Compound; Symmetry; Theory; Imaginary dielectric function ε2 (interband only) at 0.5 eV; Imaginary dielectric function ε2 (interband only) at 0.75 eV; Imaginary dielectric function ε2 (interband only) at 1 eV; Imaginary dielectric function ε2 (interband only) at 1.25 eV; Imaginary dielectric function ε2 (interband only) at 1.5 eV; Imaginary dielectric function ε2 (interband only) at 2 eV
Ca₇Ge₃N₂; Cmmm; r²SCAN; 6.3; 5.2; 4.0; 4.3; 5.9; 8.9
chalcopyrite SnCdSb₂; -; r2SCAN+rVV10; 2.7; 3.2; 4.5; 10; 18; 10